Simulation summary

compound  space group  method  cell volume per atom [Å3/atom]
Sc4Ru2CuAl  R-3m  r2SCAN  17
CeS2Cl2  C2/m  r2SCAN+rVV10  27
KP2TeO8  P-3  r2SCAN  15
LaIrAl5  P4/mmm  r2SCAN  19